First-principles data

r2SCAN meta-GGA predicts that Au [Im-3m] (remark: doubtful) has an electronic density of states near the Fermi level (within about 0.4 eV) of 0.296 states/eV per atom.
r2SCAN meta-GGA gives EuMgBi2 [Fmmm] an electronic density of states near the Fermi level (within about 0.4 eV) of 1.928 states/eV per atom, a spin polarisation in the vicinity of the Fermi level of 92.65 % and a largest local magnetic moment (spin contribution) of 6.930 Bohr magnetons.
vdW-DF3-opt1 gives LiZr3 [I4/mmm] an electronic density of states near the Fermi level (within about 0.4 eV) of 1.078 states/eV per atom.
DFT-LDA predicts that an Ag_V center in VRh [P4/mmm] (1 out of 16) has an electronic density of states near the Fermi level (within about 0.4 eV) of 1.112 states/eV per atom.